Calculated properties

crystal, symmetry, theory, Sommerfeld constant γ from r2SCAN [mJ/(mol K²)]
Zr4N3, "I4/mmm, No. 139", r²SCAN with the coupling to phonons, 14.22